DFT results

Q: What does LAK give for Ag$_{2}$PtHf in I4/mmm?
A: The mean atomic volume is 18.3 Å^3/atom.